First-principles data

Compound, System, Functional, Remark, Result
(2×1)-reconstructed Si0.5Ge0.5(100) with each dimer atom capped by one H, "reaction Ge-H* + Ge2H6 → Ge-GeH3* + GeH4, 1.22 nm² cell", HSE06-D3(BJ)//r2SCAN+rVV10, r2SCAN+rVV10 missed its lab check on barriers; one random arrangement of the alloy, activation barrier (from the adsorbed state) 2.35 eV; transition-state energy (relative to the separated reactants) 1.79 eV
a-HfO2 slab with 6.7 surface OH per nm², "reaction [C4H9S]* + HfI4 → I* + [C4H9S]HfI3 at a full inhibitor layer of butanethiol (bound by BuSH + OH* → C4H9S* + H2O; 3.3 per nm²), 1.19 nm² cell", rev-vdW-DF2//r2SCAN+rVV10, not checked against measurements; one patch of a glass that a learned potential made, reaction energy (from the separated reactants to the separated products) 0.05 eV
"sliding α-In2Se3 vdW bilayer (outer cation planes fourfold coordinated, initial stacking AbBcA BaCcB, final stacking AbBcA CbAaC)", "sites lettered from the bottom, anions in capitals", rev-vdW-DF2, "not checked against measurements; a layer's own planes slip at some shifts, so it may keep its form only by symmetry; sensitive to the choice of valence shells", interlayer binding energy 17.30 meV/Å²; peak interlayer shear stress 360 MPa
a-SiO2 with 4.1 surface OH sites per nm², "band of the O-H stretch of hydrogen-bonded OH bonded to Hf and Si (one mode per cell) at the reacting site after the step O-H* + HfCl4 → O-HfCl3* + HCl, 1.5 nm² cell", GGA-PBEsol, "such values missed their lab check in r2SCAN+rVV10; one small patch, and a learned potential made the glass; the product may have lower forms", harmonic wavenumber 3283 cm-1
"adsorption system of H2O2 on hydroxylated Al2O3(0001) (α phase), 15.3 bridging OH nm^-2", "coverage 0.73 per nm², intact", rev-vdW-DF2//r2SCAN+rVV10, not checked against measurements, adsorption energy (negative if bound) -0.76 eV
N-site O2 substitutional in a freestanding hexagonal BN sheet, -, rev-vdW-DF2, -, most stable charge with Fermi level in mid gap -1 e
F-atom loss on electron ionization of gaseous SiF2(OH) (products: SiF(OH)⁺ + F + 2 e⁻), -, ωB97M-V//ωB97X-D3(BJ), not checked against measurements, thermochemical threshold energy at 0 K 14.22 eV
an isolated pair of neutral Al and Sn atoms, "lowest electronic state found, classical scattering by the repulsive part of the potential, by centre-of-mass energy", scalar-relativistic CCSD(T), not checked against measurements; the basis may hold a barely bound electron too tightly, momentum-transfer cross section (at 3000 eV) 0.558 Å²
amorphous Si3N4 with 4.3 NH2 and 4.3 NH per nm², "tricarbonyl(trimethylenemethane)ruthenium adsorbed on a full inhibitor layer of benzenethiol (bound by PhSH + NH2* → C6H5S* + NH3; 3.4 per nm²), less one molecule per cell,, 1.16 nm² cell, gas at 10 Pa", transition-state theory on HSE06-D3(BJ)//r2SCAN+rVV10, not checked against measurements; one patch of a glass that a learned potential made; the slab has a lower form; with estimated vibrations, "log10 of the equilibrium fractional coverage by the intact molecule, ignoring reactions (250 °C) -8.9"
the aqueous cleavage of the Zr-O bond of Zr(OH)3-OZr(OH)3 (a cluster model of ZrO2) by H2PO4⁻, "3 further explicit waters, etchant at 1 mol/L, a path on which the metal first binds the new group", ωB97M-V/SMD//B3LYP-D4, "this method missed its lab check; the metal has fewer neighbors than in many solids, so may react far more easily than its film; the metal may hold too few waters; ωB97M-V's barriers on metals are below measured ones; forms with a further bridge, which can be much lower, were left out", "Gibbs energy barrier at 25 °C (largest rise from the reactants or any minimum reached first) 54.0 kJ/mol; log10 of the Eyring rate per bond in s⁻¹ (25 °C, 1 mol/L of etchant) 3.3"
an isolated pair of neutral Cd and Cs atoms, "lowest electronic state found, relative to the separate atoms", scalar-relativistic r2SCAN, not checked against measurements, interaction energy (1.4 Å apart) 58.62 eV; interaction energy (1.5 Å apart) 40.93 eV; interaction energy (1.6 Å apart) 28.95 eV; interaction energy (1.8 Å apart) 14.99 eV; interaction energy (2 Å apart) 8.114 eV; interaction energy (2.2 Å apart) 4.562 eV
excess nitrogen atom in a-Ru50Ta50, "in one cell, at the highest saddle of the easiest endless path, with nearby atoms Ta 2.01, Ru 2.02, Ta 2.03, Ta 2.31 Å away, without zero-point energy", RPBE on rescaled r2SCAN geometries, not checked against measurements; for H in metallic glasses such barriers are mostly above the measured ones; a learned potential made the glass, "activation energy of permeation (per atom, from N2 gas) 0.29 eV; activation energy of diffusion 1.78 eV"